Simulation summary

unsupported 6-cation-layer HfO2 (100) slab cleaved from the antipolar Pbca phase, Miller indices referred to a 10.0 × 5.2 × 5.0 Å cell, under +3% biaxial strain, clean surfaces | HSE06 on r2SCAN+rVV10 geometries (remark: this method missed its lab check; it may have no barrier to the lower form; only metastable; the k-mesh can miss a band edge) | average bulk-referenced IP of the two surfaces: 8.80 eV
rutile TiO2, Nb atom occupying a Ti lattice site | HSE (remark: a further charge may be stable; this method missed its lab check) | highest stable charge state: 1 e | lowest stable charge state: 0.00 e
Mg_Al substitutional defect at the 180° DW on (21-30) in wz-AlN, kinked IDB* (one kink per 2½ cells) advancing by kink motion, +4% biaxial strain in the plane normal to the polar axis, defect charge -1, wall area per defect 83 Å² | PBEsol on r2SCAN+rVV10 geometries (remark: not checked against measurements) | pristine-wall migration barrier for the same area of wall: 0.581 eV
CO adsorbed on fluorinated wurtzite ZnO(10-10), with 11.9 F per nm², coverage 0.75 per nm², intact | HSE06-D3//r2SCAN+rVV10 (remark: not checked against measurements; the surface is metastable, as it has a lower form; a bond of the surface opens) | adsorption energy, defined as E(adsorbate/surface) − E(surface) − E(free adsorbate): -0.23 eV